Computed values

At the r2SCAN level, RaS$_2$ (space group C2/c) shows a static relative permittivity of 9.1.

At the PBEsol level, Na$_2$InLaIBr$_5$ (space group P1) shows a static relative permittivity of 9.8.

At the r2SCAN level, Zn3SSeTe (space group No. 8) shows a static relative permittivity of 9.8.

According to r2SCAN, NaLiCdO$_2$ (space group P3m1) (+1.5% biaxial strain in the (11-20) plane) has a static relative permittivity of 10.2.

According to PBEsol, Mg2Zn3STe4 (space group R3m) (remark: doubtful) has a static relative permittivity of 10.0.

According to r2SCAN, BaAl$_2$Se$_2$Te$_2$ (space group Cccm) (+2% uniaxial strain along [100]) has a static relative permittivity of 9.5.

According to PBEsol, AgBF4 (space group Cmcm) has a static relative permittivity of 5.7.

At the PBEsol level, CsBeAs (space group P6$_3$/mmc) (remark: doubtful) shows a static relative permittivity of 13.1.